Simulation summary

chromium(III) chloride, nanosheet; SCAN; IP 7.52 eV
monoclinic ordered W₀.₅Mo₀.₅S₂ in No. 6, (001)-plane biaxial strain: +1.5%; PBE+D3(BJ); lowest optical phonon frequency at Γ (imaginary shown as negative) 144.2 cm^-1; one-third of the trace of the high-frequency dielectric tensor 12.70; directionally averaged long-wavelength refractive index 3.564
orthorhombic ordered SrHf₀.₅Zr₀.₅O₃ in No. 38, under an applied pressure of 12 GPa; PET-OMAD-S+D3(BJ) (machine-learned potential); cell volume per atom 12.9 Å3/atom
monoclinic Ta₃Mo₂VC₆ in No. 6, (100)-plane biaxial strain: -3%; SevenNet-0 (machine-learned potential); cell volume per atom 10.5 Å3/atom
PdNb2S6, sheet, +2% biaxial strain in its plane; rev-vdW-DF2; workfunction 5.88 eV
monoclinic AlSc₃O₆ in No. 8; GGA-PBE; formation energy per atom -3.30 eV/atom
Pt4Ni2Ge3 in Amm2, +0.5% uniaxial strain along [001]; PET-OMat-S (machine-learned potential) (remark: doubtful: it relaxed to a cell whose proportions differ from the given one's by over 8%); cell volume per atom 15.0 Å3/atom
cuprite (cuprous oxide), under uniaxial strain of +1% in the [110] direction; GGA-PBEsol; ρ 6.196 g/cc; average distance from each atom to its closest neighbor 1.840 Å; minimum first-shell distance around O 1.839 Å; longest O bond length in the first coordination shell 1.840 Å; average transverse strain -0.494 % [experiment: unstrained Cu2O (cubic, Pn-3m): density = 6 g/cm³ (298 K)]
triclinic YInSiGeO₇ in No. 1; GGA-PBE; ρ 4.707 g/cc; average distance from each atom to its closest neighbor 1.788 Å; lattice parameter a 4.863 Å; b lattice parameter 5.618 Å; c-axis lattice parameter 5.690 Å; mean distance d_avg of the 6 nearest atoms from the Y site 2.292 Å
SrZnOsO4 in I4mm, at 6 GPa; GGA-PBE; theoretical bandgap energy 0.00 eV
2H-indium arsenide; GFN1-xTB (tight binding); Hill shear modulus 14.66 GPa; VRH Young's modulus 40.27 GPa; elastic constant C11 73.61 GPa; elastic constant C12 44.41 GPa; elastic constant C13 37.89 GPa; elastic constant C33 90.76 GPa [experiment: InAs (F-43m): shear modulus = 28 GPa, Young's modulus = 74 GPa]
rhombohedral SrCdF₄ in No. 166, under an applied pressure of 4 GPa; GGA-PBEsol; (V − V_0)/V_0 -3.970 %
cubic LiPdIn₂ in No. 225; DFT-LDA (remark: doubtful: it includes the strain energy of another functional's geometry); formation energy per atom -0.51 eV/atom
rhombohedral AgCrSeTe in No. 160; optB88-vdW; total magnetic moment per atom 0.75 μ_B/atom
tetragonal magnesium titanate in No. 140; GGA-PBEsol (remark: doubtful); hole conductivity effective mass (directional harmonic mean) 0.597 m₀
monoclinic SnCdO₂ in No. 11; DFT-LDA; CBM effective mass 0.41 m₀